Calculated properties

atomic O adsorbed on Mo(110) precovered with 1.7 PhEt per nm², 1.75 nm² cell, PhEt: ethylbenzene by RPBE//rev-vdW-DF2 (remark: the same calculation in rev-vdW-DF2 missed its lab check on clean surfaces; the search may have missed a lower arrangement of the layer; the clean surface's cell may differ in width) -> change in E_ads with respect to the pristine surface (positive = less strongly bound) -0.02 eV
atomic O adsorbed on Ru(0001) precovered with 1.9 chd per nm², 1.59 nm² cell, chd: 1,3-cyclohexadiene by RPBE//rev-vdW-DF2 (remark: the same calculation in rev-vdW-DF2 missed its lab check on clean surfaces; the clean surface's cell may differ in width) -> change in E_ads with respect to the pristine surface (positive = less strongly bound) -0.02 eV